Simulation summary

Q: What does DFT-r2SCAN give for PdCoGe₄ (space group R3̄m, no. 166) (at 10 GPa)?
A: The average volume per atom is 15.2 Å³/atom.

Task: estimate the rev-vdW-DF2 result for ScGe2SbTe5 (space group P3m1) (at 1 GPa).
Answer: length of lattice vector a 4.186 Å, cell length c 16.91 Å, density ρ 6.146 g/cc, mean nearest-neighbour (NN) spacing 2.914 Å, d_min(Sb–first shell) 2.960 Å and first-shell Sb bond distance (max.) 3.251 Å